{"compound": "amorphous In-Ga-Zn oxide (In:Ga:Zn = 2:3:1)", "system": "O atom (bonded to 1 In and 2 Ga; 3.29 Å from the defect) at an O vacancy with one H 2.5 Å away (charge -1; as H on metal; the missing O was bonded to 2 In, 1 Ga and 1 Zn; the metals nearest to the vacant site are In at 1.6 Å, Ga at 1.7 Å, Zn at 2.3 Å, In at 2.6 Å and In at 3.5 Å)", "method": "LAK on r²SCAN geometries", "remark": "such values missed their lab check; a learned potential made the glass; metals trap two of the electrons, and in HSE06 such forms are almost never as stable as charge +1", "electric quadrupole coupling constant C_Q of the O-17 nucleus [MHz]": 4.43}
{"compound": "a-In–Ga–Zn–O with cation ratio In:Ga:Zn = 2:1:3", "system": "O atom (bonded to 2 In, 1 Ga and 1 Zn; 3.13 Å from the defect) at an O vacancy holding one H (charge -1; as H on metal; the missing O was bonded to 1 In, 1 Ga and 1 Zn; nearest metals Zn at 1.7 Å, Ga at 1.7 Å, In at 2.3 Å, In at 2.8 Å and Zn at 3.2 Å)", "method": "HSE06 on r²SCAN geometries", "remark": "such values missed their lab check; a learned potential made the glass; it may ionize in a larger cell; metals trap two of the electrons, and in HSE06 such forms are almost never as stable as charge +1", "electric quadrupole coupling constant C_Q of the O-17 nucleus [MHz]": -1.65}
{"compound": "amorphous InGaO_x (In/Ga = 1/1)", "system": "O atom (bonded to 2 In and 1 Ga; 3.86 Å from the defect) at an O vacancy holding one H (charge -1; as H on metal; the missing O was bonded to 3 In and 1 Ga; nearest metals Ga at 1.7 Å, In at 2.0 Å, In at 2.4 Å, In at 2.7 Å and In at 2.9 Å)", "method": "HSE06 on r²SCAN geometries", "remark": "such values missed their lab check; a learned potential made the glass; the structure isn't a minimum in HSE06; it may ionize in a larger cell; metals trap two of the electrons, and in HSE06 such forms are almost never as stable as charge +1", "electric quadrupole coupling constant C_Q of the O-17 nucleus [MHz]": 4.90}
{"compound": "amorphous GaZnO_x (Ga/Zn = 5/1)", "system": "O atom (bonded to 3 Ga; 3.07 Å from the defect) at an O vacancy (charge +2; the missing O was bonded to 2 Ga and 1 Zn; nearest metals Ga at 1.6 Å, Ga at 2.4 Å, Zn at 2.8 Å, Ga at 3.4 Å and Ga at 3.6 Å)", "method": "LAK on r²SCAN geometries", "remark": "such values missed their lab check; a learned potential made the glass", "electric quadrupole coupling constant C_Q of the O-17 nucleus [MHz]": 4.12}